DFT-LDA gives the (110) surface plane of FeCoNi3 (space group I4mm) (5.2 Å film) a total magnetic moment per atom of 1.32 Bohr magnetons per atom.
GGA-PBEsol predicts that the (111) surface plane of elemental iron (space group Fm-3m) (7.9 Å film) (remark: doubtful) has a total magnetic moment per atom of 0.65 Bohr magnetons per atom.
r²SCAN predicts that the (001) surface plane of Fe3Co2 (space group I4/mmm) (21.1 Å film) has a total magnetic moment per atom of 2.48 Bohr magnetons per atom.
DFT-LDA gives MoFe2Al (space group Fm-3m) (remark: not the ground state) a total magnetic moment per atom of 0.17 Bohr magnetons per atom.
r²SCAN predicts that the (110) surface plane of Cs2Ni3S4 (space group Fmmm) (10.1 Å film) has a total magnetic moment per atom of 0.11 Bohr magnetons per atom.
HSEsol gives an atomically thin sheet of CrSeI (space group Pmmn) (3 layers) a total magnetic moment per atom of 1.00 Bohr magnetons per atom.
GGA-PBEsol gives a thin (001)-oriented layer of VFe2Pt2 (about 8 Å thick ({110} on the underlying tetragonal axes)) (remark: doubtful) a total magnetic moment per atom of 0.87 Bohr magnetons per atom.
N12 predicts that the (001) surface of GdNbO4 (space group I41/a) (5.5 Å film) has a total magnetic moment per atom of 1.17 Bohr magnetons per atom.
SOGGA predicts that a (100) film of FeCo4Ge (about 15 Å thick (on the ordered crystal's own axes), with Pt for the outermost Co) has a total magnetic moment per atom of 1.10 Bohr magnetons per atom.
HSE12s predicts that a thin (100)-oriented layer of RuCoNiAl (about 7 Å thick) has a total magnetic moment per atom of 1.08 Bohr magnetons per atom.
GGA-PBEsol gives a thin (110)-oriented layer of IrCu (about 8 Å thick ({110} on the underlying tetragonal axes), with Ni for the outermost Cu) a total magnetic moment per atom of 0.09 Bohr magnetons per atom.
GGA-PBEsol gives the (110) surface plane of Nb5Mo4Fe (space group P4/mmm) (9.0 Å film) a total magnetic moment per atom of 0.08 Bohr magnetons per atom.
GGA-PBEsol predicts that the (010) surface plane of UCoGe (space group Pnma) (6.5 Å film) has a total magnetic moment per atom of 0.35 Bohr magnetons per atom.
r²SCAN gives the (010) surface plane of V2IrTe6 (space group C2/m) (7.9 Å film) a total magnetic moment per atom of 0.36 Bohr magnetons per atom.
GGA-PBEsol predicts that the (0001) surface plane of ScFe6Ge4 (space group R-3m) (19.6 Å film) (remark: not the ground state) has a total magnetic moment per atom of 0.98 Bohr magnetons per atom.
GGA-PBEsol predicts that the (10-10) surface plane of MnFeAs (space group P-62m) (10.7 Å film) has a total magnetic moment per atom of 1.56 Bohr magnetons per atom.
HSE gives the (11-20) surface plane of WCo (space group R-3m) (8.0 Å film) a total magnetic moment per atom of 0.90 Bohr magnetons per atom.
optPBE-vdW predicts that NbVAu10 (space group C2/m) (remark: not the ground state) has a total magnetic moment per atom of 0.14 Bohr magnetons per atom.
BEEF-vdW gives trirutile Cr2WO6 (remark: not the ground state) a total magnetic moment per atom of 0.67 Bohr magnetons per atom.
r²SCAN+D3(BJ) predicts that the (11-20) surface of SrRhF6 (space group R-3m) (3.6 Å film) has a total magnetic moment per atom of 0.12 Bohr magnetons per atom.
DFT-LDA gives UWB4 (space group Cmmm) (remark: doubtful) a total magnetic moment per atom of 0.00 Bohr magnetons per atom.
HISS predicts that the (101) surface plane of Ti5Zn4Al (space group P4/mmm) (8.3 Å film) has a total magnetic moment per atom of 0.78 Bohr magnetons per atom.
GGA-PBEsol predicts that Y3TiO6 (space group R3) has a total magnetic moment per atom of 0.10 Bohr magnetons per atom.
HSE gives the (010) surface plane of CrZrTaC3 (space group Imm2) (6.7 Å film) a total magnetic moment per atom of 0.43 Bohr magnetons per atom.
r²SCAN gives sodium nickel dioxide (space group P21/c) a total magnetic moment per atom of 0.25 Bohr magnetons per atom.
r²SCAN predicts that the (0001) surface plane of FeCo4 (space group R-3m) (4.0 Å film) has a total magnetic moment per atom of 2.17 Bohr magnetons per atom.
N12 gives a thin (010)-oriented layer of RbCo3O6 (about 13 Å thick (on the ordered crystal's own axes), with Rh for the outermost Co) a total magnetic moment per atom of 0.20 Bohr magnetons per atom.
r²SCAN+D3(BJ) gives the (100) surface plane of Cs2MoOF5 (space group I4mm) (9.7 Å film) a total magnetic moment per atom of 0.11 Bohr magnetons per atom.
HISS predicts that CoPtF6 (space group R-3) has a total magnetic moment per atom of 0.38 Bohr magnetons per atom.
HSE gives the (100) surface plane of Co7Ge3 (space group C2/m) (12.0 Å film) a total magnetic moment per atom of 1.13 Bohr magnetons per atom.
GGA-PBEsol predicts that the (100) surface of Co2Ni3Cu2 (space group I4mm) (3.7 Å film) has a total magnetic moment per atom of 0.85 Bohr magnetons per atom.
OFR2 gives FeIrMnGa (space group F-43m) a total magnetic moment per atom of 1.53 Bohr magnetons per atom.